Within r2SCAN meta-GGA, O at an interstitial site in amorphous In-Ga-Zn oxide (In:Ga:Zn = 3:1:2 at. ratio) (site whose q = 0 optimized structure is a peroxide, cation distances 1.93 Å (Zn) and 2.44 Å (In) for one O, 2.27, 2.31 and 2.32 Å (all In) for the other, n-type limit with EF at the CBM, ½O2 reservoir) (remark: a learned potential made the glass; not checked against measurements, and a related check on crystals missed; one site in one model; includes a lasting rearrangement of the glass) is found to have a formation energy in charge state -2 of -0.88 eV.

Within optB88-vdW//rev-vdW-DF2, O adatom on the Ni-terminated (100) facet of δ-Ni2Si, with lattice parameters b < a < c and 5.7 CO per nm² preadsorbed (periodic surface cell of 1.05 square nanometres) (remark: the same calculation in rev-vdW-DF2 missed its lab check on clean surfaces) is found to have a formation energy referenced to gas-phase H2O and H2 of -0.32 eV and a weakening of adsorption relative to the clean surface (positive if weaker) of 0.03 eV.

NH2 on the Al-terminated (110) surface of D0₂₃ ZrAl3 was studied in r2SCAN+rVV10//rev-vdW-DF2 (remark: the same calculation in rev-vdW-DF2 missed its lab check), where its formation energy referenced to gas-phase NH3 and H2 equals -1.63 eV.

SiH2CH3 adsorbed on Si-terminated tetragonal MoSi2(112) precovered with 8.1 Cl per nm² (1.24 nm² cell) was studied in RPBE//rev-vdW-DF2 (remark: the same calculation in rev-vdW-DF2 missed its lab check on clean surfaces; the surface itself rearranges; the layer rearranges into a higher form than its reference, and a lower one may exist; an adsorbed state may be short-lived; the layer has a lower arrangement that the search missed; may include a further rebuilding of the surface), where its E_f [CH4(g)/SiH4(g)/H2(g) reference] equals 1.56 eV and its weakening of adsorption relative to the clean surface (positive if weaker) equals 1.72 eV.